Compound	Symmetry	Method	Magnetic moment [Bohr magnetons per atom]	measured
Fe3C	P6_322, no. 182	DFT-r2SCAN	1.75	Fe3C (cementite, Pnma): saturation moment per atom 1.2 μB (291 K, average per Fe atom at 18 C)